First-principles data

| formula | system | theory | remark | result |
|---|---|---|---|---|
| gaseous SnHEt3 | name: triethylhydridotin | B2GP-PLYP-D3(BJ)//ωB97X-D3(BJ) | not checked against measurements; the ion is at best metastable | AEA -0.73 eV; VDE (anion) 0.68 eV |
| gaseous SiH3(SH) | name: (sulfanyl)silane | CCSD(T)//ωB97X-D3(BJ) | not checked against measurements; the ion is at best metastable | AEA -0.56 eV; VDE (anion) 1.08 eV |
| gaseous SnH3(NHMe) | name: trihydrido(methylamido)tin | ωB97M-V//ωB97X-D3(BJ) | not checked against measurements; the ion is at best metastable | AEA -0.31 eV; VDE (anion) 1.08 eV |
| gaseous SiCl2BrI | name: bromodichloroiodosilane | ωB97M-V//ωB97X-D3(BJ) | not checked against measurements | AEA 1.33 eV; VDE (anion) 2.80 eV |
| gaseous BCl(O2CH) | name: chloro(formato)boron | ωB97M-V//ωB97X-D3(BJ) | not checked against measurements | AEA 1.29 eV |
| gaseous ZrCl2I | name: dichloroiodozirconium | PBE0-D3(BJ)//ωB97X-D3(BJ) | not checked against measurements; a ground state's spin is unsure | AEA 1.57 eV |
| gaseous CF3CICF3 | - | ωB97M-V//ωB97X-D3(BJ) | not checked against measurements | AEA 2.88 eV |
| gaseous TiO(OH) | name: hydroxooxotitanium | B2GP-PLYP-D3(BJ)//ωB97X-D3(BJ) | not checked against measurements; a ground state's spin is unsure | AEA 1.07 eV |
| gaseous Si(iPr)F3 | name: trifluoro(isopropyl)silane | B2GP-PLYP-D3(BJ)//ωB97X-D3(BJ) | the ion is at best metastable; a dipole-bound anion wouldn't show in this basis | AEA -0.94 eV |
| gaseous NbBr | name: niobium monobromide | ωB97M-V//ωB97X-D3(BJ) | not checked against measurements; a ground state's spin is unsure | AEA 1.12 eV; VDE (anion) 1.22 eV |
| gaseous CFClCF | - | ωB97M-V//ωB97X-D3(BJ) | not checked against measurements | AEA 2.57 eV |
| gaseous (CF3)2CHOH | name: hexafluoroisopropanol | ωB97M-V//ωB97X-D3(BJ) | not checked against measurements | AEA (anion rearranges) 0.15 eV |
| gaseous Ge(iPr)Cl2 | name: dichloro(isopropyl)germanium | ωB97M-V//ωB97X-D3(BJ) | not checked against measurements | AEA 2.89 eV |
| gaseous AlCl2(dmp) | name: dichloro(3-dimethylaminopropyl)aluminium | B2GP-PLYP-D3(BJ)//ωB97X-D3(BJ) | not checked against measurements; the ion is at best metastable; a dipole-bound anion wouldn't show in this basis | AEA -0.63 eV |
| gaseous NbH | name: niobium monohydride | B2GP-PLYP-D3(BJ)//ωB97X-D3(BJ) | not checked against measurements; a ground state's spin is unsure; spin-contaminated | AEA 0.62 eV; VDE (anion) 0.62 eV |
| gaseous InH3(PMe3) | name: trihydrido(trimethylphosphine)indium | ωB97M-V//ωB97X-D3(BJ) | not checked against measurements; the ion is at best metastable; a dipole-bound anion wouldn't show in this basis | EA (adiabatic, anion made up of loosely associated fragments) -0.06 eV |
| gaseous AlCl | name: aluminium monochloride | PBE0-D3(BJ)//ωB97X-D3(BJ) | not checked against measurements; more diffuse functions might bind the anion more | AEA 0.27 eV; VDE (anion) 0.35 eV |
| gaseous Ni(MeCp) | name: (methylcyclopentadienyl)nickel | CCSD(T)//ωB97X-D3(BJ) | not checked against measurements; a ground state's spin is unsure | AEA 0.74 eV; VDE (anion) 0.93 eV |
| gaseous TeF6 | name: tellurium hexafluoride | PBE0-D3(BJ)//ωB97X-D3(BJ) | this method's mean absolute error is over its lab check's limit | AEA 3.28 eV |
| gaseous SnMe2(SiCl3) | name: dimethyl(trichlorosilyl)tin | ωB97M-V//ωB97X-D3(BJ) | not checked against measurements | AEA 2.63 eV |
| gaseous YCl2(CO) | name: carbonyldichloroyttrium | ωB97M-V//ωB97X-D3(BJ) | not checked against measurements | AEA 1.20 eV |
| gaseous ZnMe(OEt) | name: ethoxo(methyl)zinc | B2GP-PLYP-D3(BJ)//ωB97X-D3(BJ) | not checked against measurements; the ion is at best metastable | AEA -0.17 eV; VDE (anion) 0.70 eV |
| gaseous HfH(NMe2)3 | name: tris(dimethylamido)hydridohafnium | B2GP-PLYP-D3(BJ)//ωB97X-D3(BJ) | not checked against measurements; more diffuse functions might bind the anion more; the ion is at best metastable | AEA -0.70 eV; VDE (anion) 0.10 eV |
| gaseous OsH3 | name: osmium trihydride | r2SCAN-D4//ωB97X-D3(BJ) | not checked against measurements; a ground state's spin is unsure | AEA 1.05 eV; VDE (anion) 1.86 eV |